{"formula": "wurtzite GaN", "sg": "P63mc", "case": "As on N's site next to As on N's site, charge +1, spin 1/2, about Cs symmetry, nucleus: Ga with 2 N at 1.87 Å and 2 As at 2.29 Å, 2.29 Å from the atom with the most spin", "xc": "DFT-HSE06", "remark": "the isotropic part lacks core polarization", "isotropic ⁶⁹Ga hyperfine coupling a [MHz]": -48.0, "axial ⁶⁹Ga hyperfine coupling b (A∥ = a + 2b) [MHz]": 28.7}